{"compound": "Al1 B6 Eu1 O18 Sr5 Y1", "space_group": "P1", "method": "r²SCAN", "remark": "the magnetic order is undecided", "maximum on-site magnetic moment [μB]": 6.76, "magnetic polarization J [T]": 0.21, "energy of the lowest non-ferromagnetic order relative to the ferromagnetic state [meV per magnetic atom]": 0.0}
{"compound": "MnFe2Al3", "space_group": "Pmmm", "method": "r²SCAN", "maximum on-site magnetic moment [μB]": 3.02, "magnetic polarization J [T]": 0.00, "absolute spin polarisation at the Fermi level [%]": 0.00}
{"compound": "Cr4 N5 Zr1", "space_group": "C2/m", "method": "r²SCAN", "maximum on-site magnetic moment [μB]": 2.33, "magnetic polarization J [T]": 0.00, "absolute spin polarisation at the Fermi level [%]": 0.00, "energy of the lowest non-ferromagnetic order relative to the ferromagnetic state [meV per magnetic atom]": -63}
{"compound": "In1 Sn2 Y3 Zr2", "space_group": "Cmcm", "method": "r²SCAN", "maximum on-site magnetic moment [μB]": 0.66, "magnetic polarization J [T]": 0.00, "absolute spin polarisation at the Fermi level [%]": 0.00, "energy of the lowest non-ferromagnetic order relative to the ferromagnetic state [meV per magnetic atom]": -24}
{"compound": "Ni2 Pd13", "space_group": "P1̄", "method": "r²SCAN", "maximum on-site magnetic moment [μB]": 1.26, "magnetic polarization J [T]": 0.36, "absolute spin polarisation at the Fermi level [%]": 72, "energy of the lowest non-ferromagnetic order relative to the ferromagnetic state [meV per magnetic atom]": 68}
{"compound": "Sc3Hf6Co8", "space_group": "I4/mmm", "method": "r²SCAN", "maximum on-site magnetic moment [μB]": 1.40, "magnetic polarization J [T]": 0.29, "absolute spin polarisation at the Fermi level [%]": 67, "energy of the lowest non-ferromagnetic order relative to the ferromagnetic state [meV per magnetic atom]": 6}
{"compound": "Bi12BO20", "space_group": "I23", "method": "r2SCAN+rVV10", "maximum on-site magnetic moment [μB]": 0.14, "magnetic polarization J [T]": 0.02, "absolute spin polarisation at the Fermi level [%]": 99, "energy of the lowest non-ferromagnetic order relative to the ferromagnetic state [meV per magnetic atom]": 10}
{"compound": "Pd7 Sr1", "space_group": "P6₃/mmc", "method": "r²SCAN", "remark": "the magnetic order is undecided", "maximum on-site magnetic moment [μB]": 0.17, "magnetic polarization J [T]": 0.09, "absolute spin polarisation at the Fermi level [%]": 41, "energy of the lowest non-ferromagnetic order relative to the ferromagnetic state [meV per magnetic atom]": 1.2}
{"compound": "CrRu15AlGe15", "space_group": "R3", "method": "r²SCAN", "remark": "the magnetic order is undecided", "maximum on-site magnetic moment [μB]": 2.83, "magnetic polarization J [T]": 0.08}
{"compound": "Ba15 Gd1 O40 Sc16", "space_group": "Pm", "method": "r²SCAN", "remark": "the magnetic order is undecided", "maximum on-site magnetic moment [μB]": 6.86, "magnetic polarization J [T]": 0.06, "energy of the lowest non-ferromagnetic order relative to the ferromagnetic state [meV per magnetic atom]": 3}
{"compound": "B1 Fe3 Mn3 P1 Si1", "space_group": "P6̄", "method": "r²SCAN", "maximum on-site magnetic moment [μB]": 2.93, "magnetic polarization J [T]": 1.73, "absolute spin polarisation at the Fermi level [%]": 35, "energy of the lowest non-ferromagnetic order relative to the ferromagnetic state [meV per magnetic atom]": 34}
{"compound": "Cr2MoO6", "space_group": "P-421m", "method": "r2SCAN+U", "maximum on-site magnetic moment [μB]": 2.31, "magnetic polarization J [T]": 0.76, "absolute spin polarisation at the Fermi level [%]": 100, "energy of the lowest non-ferromagnetic order relative to the ferromagnetic state [meV per magnetic atom]": 10}
{"compound": "O12 Ta2 V3", "space_group": "Pbcn", "method": "r²SCAN", "remark": "the magnetic order is undecided", "maximum on-site magnetic moment [μB]": 0.23, "magnetic polarization J [T]": 0.04, "absolute spin polarisation at the Fermi level [%]": 93, "energy of the lowest non-ferromagnetic order relative to the ferromagnetic state [meV per magnetic atom]": 3}
{"compound": "Cu16 O24 Sr7 Zn1", "space_group": "P1", "method": "r2SCAN+U", "maximum on-site magnetic moment [μB]": 0.61, "magnetic polarization J [T]": 0.00, "energy of the lowest non-ferromagnetic order relative to the ferromagnetic state [meV per magnetic atom]": -157}
{"compound": "Cr1 Nb1 O4", "space_group": "Cmmm", "method": "r2SCAN+U", "maximum on-site magnetic moment [μB]": 2.44, "magnetic polarization J [T]": 0.00, "energy of the lowest non-ferromagnetic order relative to the ferromagnetic state [meV per magnetic atom]": -7.6}
{"compound": "As4 Cu1 Fe3 Mn4", "space_group": "P4/nmm", "method": "r²SCAN", "remark": "the magnetic order is undecided", "maximum on-site magnetic moment [μB]": 3.89, "magnetic polarization J [T]": 0.18, "absolute spin polarisation at the Fermi level [%]": 33, "energy of the lowest non-ferromagnetic order relative to the ferromagnetic state [meV per magnetic atom]": -135}
{"compound": "As2 Cs2 Li2 Mn2 Ni3 O14", "space_group": "P1̄", "method": "r2SCAN+U+rVV10", "remark": "the magnetic order is undecided", "maximum on-site magnetic moment [μB]": 2.73, "magnetic polarization J [T]": 0.28, "energy of the lowest non-ferromagnetic order relative to the ferromagnetic state [meV per magnetic atom]": -19.9}
{"compound": "Ga1 Ni6 O8", "space_group": "Fm3̄m", "method": "r²SCAN", "maximum on-site magnetic moment [μB]": 1.54, "magnetic polarization J [T]": 0.00, "absolute spin polarisation at the Fermi level [%]": 0.00, "energy of the lowest non-ferromagnetic order relative to the ferromagnetic state [meV per magnetic atom]": -78}
{"compound": "Ge4 Te5 Ti1", "space_group": "Cm", "method": "r2SCAN+D4", "maximum on-site magnetic moment [μB]": 1.48, "magnetic polarization J [T]": 0.00}
{"compound": "Pt2Ti9N8", "space_group": "I4/mmm", "method": "r²SCAN", "remark": "the magnetic order is undecided", "maximum on-site magnetic moment [μB]": 0.61, "magnetic polarization J [T]": 0.05, "absolute spin polarisation at the Fermi level [%]": 5, "energy of the lowest non-ferromagnetic order relative to the ferromagnetic state [meV per magnetic atom]": 1}
{"compound": "VMnB8", "space_group": "P21212", "method": "r²SCAN", "remark": "the magnetic order is undecided", "maximum on-site magnetic moment [μB]": 0.23, "magnetic polarization J [T]": 0.01, "absolute spin polarisation at the Fermi level [%]": 15, "energy of the lowest non-ferromagnetic order relative to the ferromagnetic state [meV per magnetic atom]": 1}
{"compound": "Gd15 Na1 O48 P1 Ti15", "space_group": "P1", "method": "r2SCAN+U", "maximum on-site magnetic moment [μB]": 6.85, "magnetic polarization J [T]": 1.11, "energy of the lowest non-ferromagnetic order relative to the ferromagnetic state [meV per magnetic atom]": -23}
{"compound": "PaCo4Te", "space_group": "R3m", "method": "r²SCAN", "maximum on-site magnetic moment [μB]": 1.76, "magnetic polarization J [T]": 0.63, "absolute spin polarisation at the Fermi level [%]": 94}
{"compound": "Cr4 Fe1 O8 Zn1", "space_group": "F222", "method": "r2SCAN+U", "remark": "the magnetic order is undecided", "maximum on-site magnetic moment [μB]": 3.32, "magnetic polarization J [T]": 0.00}